Calculated properties

Experiment gives unstrained SiO2 (phase not stated) a band gap of 9.0 eV (300 K). HSE06@PBE gives orthorhombic SiO2 in C2221, #20 (uniaxial strain ∥ [001]: +1%) a calculated bandgap of 7.48 eV.
PBE predicts that hexagonal Ni2CoPd in P-6m2, #187 has a ρ0λ averaged over transport directions of 6.372 10⁻¹⁶ Ω m², an ab-plane ρ × λ of 5.301 10⁻¹⁶ Ω m² and a ρλ product along [001] of 10.69 10⁻¹⁶ Ω m².